Calculated properties

| Compound | Method | Remark | Result |
|---|---|---|---|
| Fm-3m NaBr (100) grown on Pnma SrHfO3 (010) | r2SCAN+rVV10 | - | ideal work of separation 1.04 J/m^2; closest atomic contact across the interface 2.43 Å; interface dipole potential step ΔV 1.12 eV |
| P-3m1 SnSe2(0001) on F-43m GaP(111)B | r2SCAN+rVV10 with HSE06 band edges | - | band offset VBM(SnSe2) − VBM(GaP) -0.115 eV; band offset CBM(SnSe2) − CBM(GaP) -1.06 eV |
| Pnma GdGaO3 (001) grown on Immm Rb2PtS2 (001) | r2SCAN+rVV10 | - | ideal work of separation 0.369 J/m^2; closest atomic contact across the interface 2.87 Å; interface dipole potential step ΔV 0.808 eV |
| Pnna BiNbO4 (010) grown on P63mc ZnO (11-20) | r2SCAN+rVV10 | - | ideal work of separation 1.06 J/m^2; closest atomic contact across the interface 2.05 Å; interface dipole potential step ΔV -1.68 eV |
| F-43m BP(110) on Fd-3m Si(111), fit 4 | r2SCAN+rVV10 | - | ideal work of separation 2.30 J/m^2; closest atomic contact across the interface 2.06 Å; interface dipole potential step ΔV 0.332 eV |
| Pmmn TaNi3 (010) on a P-4m2 InGaAs2 (100) [zincblende (110)] substrate | r2SCAN+rVV10 with HSE06 band edges | this method failed a lab check: a barrier's change between two metals on one substrate | n-type Schottky barrier 0.0306 eV; p-type Schottky barrier 0.528 eV |
| TaSe2Br2 homobilayer | r2SCAN+rVV10 | - | out-of-plane interlayer stiffness 43.0 GPa/nm; shear stiffness 10.0 GPa/nm; vdW gap between facing atomic planes 2.25 Å |
| P4/mbm RbAlF4 (001) grown on P63mc ZnO (10-10) | r2SCAN+rVV10 with HSE06 band edges | - | band offset VBM(RbAlF4) − VBM(ZnO) -0.851 eV; band offset CBM(RbAlF4) − CBM(ZnO) 6.29 eV |
| P4/mbm V3B2 (110) grown on Pnma SrCaSi (001) | r2SCAN+rVV10 | - | closest atomic contact across the interface 2.11 Å; interface dipole potential step ΔV 3.19 eV |
| P-4m2 AlInP2 (100) [zincblende (110)] grown on F-43m CdS (110) | r2SCAN+rVV10 with HSE06 band edges | - | band offset VBM(AlInP2) − VBM(CdS) 0.808 eV; band offset CBM(AlInP2) − CBM(CdS) 0.885 eV |
| Pbcn AlTaO4 (001) grown on Pnma GeSe (100) | r2SCAN+rVV10 | - | ideal work of separation 0.351 J/m^2; closest atomic contact across the interface 2.79 Å; interface dipole potential step ΔV -0.0669 eV |
| Fm-3m NaF (100) grown on P63/mmc MoTe2 (0001) | r2SCAN+rVV10 with HSE06 band edges | - | band offset VBM(NaF) − VBM(MoTe2) -3.11 eV; band offset CBM(NaF) − CBM(MoTe2) 4.52 eV |
| P-3m1 HfS2(0001) on P63/mmc YCuO2(11-20) | r2SCAN+rVV10 | - | ideal work of separation 0.595 J/m^2; closest atomic contact across the interface 2.56 Å; interface dipole potential step ΔV 1.11 eV |
| Bi (0001)/SrO (001) (rock salt structure) | r2SCAN+rVV10 | this method failed a lab check: a work of adhesion's change between two substrates | ideal work of separation 0.390 J/m^2; work of adhesion (capped at twice the metal surface energy) 0.388 J/m^2 |
| P63/mcm Ti5Si3 (0001) grown on Fm-3m HfO2 (111) | r2SCAN+rVV10 | - | closest atomic contact across the interface 1.96 Å; interface dipole potential step ΔV -0.772 eV |
| P6/mmm SrPd5 (10-10) grown on I4/mmm Sr2ZnN2 (110) | r2SCAN+rVV10 | - | closest atomic contact across the interface 2.07 Å; interface dipole potential step ΔV 2.55 eV |